Calculated properties

At the r²SCAN level, Au4Ag4SeS3 (Cm) shows a mean electron effective mass of 0.16 m_e.